Computed values

r2SCAN run on MgO(01-12) slab in R-3m finished: surface energy γ = 1.64 J/m² [observed: MgO (phase not stated): surface energy = 1.2 J/m² (single crystal, 77 K, approximate mean effective surface energy to initiate cleavage, pre-cracked and tested at -196 C, double-cantilever beam cleavage)]
r²SCAN+rVV10 run on NdAgCl4(11-1) slab in P-1 finished: surface energy γ = 0.28 J/m²
r2SCAN run on Y6N7(001) slab in Cm finished: surface energy γ = 0.75 J/m²
r2SCAN run on pseudobrookite-type Ga2TiO5(011) slab finished: surface energy γ = 0.85 J/m²
r2SCAN run on Mg2PdAu5Zn2Al2(10-10) slab in P-3m1 finished: surface energy γ = 1.01 J/m²
r2SCAN run on K2PdAs2S5(001) slab in Cmcm finished: surface energy γ = 0.23 J/m²
r²SCAN+rVV10 run on BiMnSbSeS3(001) slab in Cmc2_1 finished: surface energy γ = 0.25 J/m²
r²SCAN+rVV10 run on Mg3Te2Se(22-1) slab in Cc finished: surface energy γ = 0.62 J/m²
r2SCAN run on BaSr3Te2Se2(01-15) slab in R3m finished: surface energy γ = 0.48 J/m²
r2SCAN run on face-centered cubic Zn(100) slab finished: surface energy γ = 0.82 J/m² [observed: Zn (phase not stated): mean surface energy = 0.868 J/m² (at melting point, in argon, zero creep)]
r2SCAN run on NbCoSi(101) slab in Pnma, no spin finished: surface energy γ = 2.84 J/m²
r2SCAN run on TaMo5N9(113) slab in Cm finished: surface energy γ = 2.16 J/m²
r2SCAN run on Sc3Ag2Zn2(110) slab in I4/mmm finished: surface energy γ = 1.35 J/m²
r²SCAN+rVV10 run on Hf2Pt2SnGe in I-42d, (111) surface (remark: may be polar) finished: surface energy γ = 2.24 J/m²
PBEsol run on Ti4CuAu3 in Pmm2, (021) surface finished: surface energy γ = 1.79 J/m²
r2SCAN run on full-Heusler Co2TiSi(331) slab finished: surface energy γ = 2.66 J/m²
r²SCAN+rVV10 run on Nb3Se2(001) slab in I4/mmm finished: surface energy γ = 0.25 J/m²
r2SCAN run on L10 FeNi(001) slab finished: surface energy γ = 2.64 J/m²
r2SCAN run on RbCuAu4(20-21) slab in P-6m2 finished: surface energy γ = 0.69 J/m²
r²SCAN+rVV10 run on BaPb2S3 in Immm, (110) surface finished: surface energy γ = 0.45 J/m²
r²SCAN+rVV10 run on TaPt2S4(001) slab in C2/m finished: surface energy γ = 0.17 J/m²
PBEsol run on PdW2N3(0001) slab in P-6m2 finished: surface energy γ = 2.20 J/m²
PBEsol run on cubic perovskite YRh3B(111) slab finished: surface energy γ = 2.36 J/m²
r²SCAN+rVV10 run on CdBe3Te4(110) slab in I-42m finished: surface energy γ = 0.49 J/m²
r2SCAN run on Ti4Be2C5(0001) slab in P-3m1 finished: surface energy γ = 1.88 J/m²
r2SCAN run on TiVGe(112) slab in P4/nmm finished: surface energy γ = 2.23 J/m²
r2SCAN run on SrTbIr4(0001) slab in R-3m finished: surface energy γ = 1.27 J/m²
r²SCAN+rVV10 run on wurtzite GaAs(21-30) slab finished: surface energy γ = 0.77 J/m² [observed: GaAs (F-43m): surface energy = 0.73 J/m² (single crystal, (110) face, indentation bend fracture)]
r²SCAN+rVV10 run on LiSbTe2(01-13) slab in P-3m1 finished: surface energy γ = 0.40 J/m²
r2SCAN run on ErMgAu(20-21) slab in P-62m finished: surface energy γ = 1.17 J/m²
r2SCAN run on CaYAl(311) slab in P6_3/mmc (remark: perhaps lowered by a distortion) finished: surface energy γ = 0.97 J/m²
r2SCAN run on Pt2GaO6 in P42/mnm, (110) surface finished: surface energy γ = 1.43 J/m²